Calculated properties

PBE0-D3(BJ) predicts that the gas-phase reaction SEt2 → SEt + Et has a reactant S-C distance to the leaving group of 1.807 angstrom, an overall Wiberg-Mayer bond order between the leaving ligand and the rest of the complex of 1.00, a reciprocal of the compliance constant of the bond that breaks of 292 N/m, a Bader fragment charge of the leaving ligand before dissociation of 0.01 e and an electronic dissociation energy to unrelaxed fragments of 345 kJ/mol.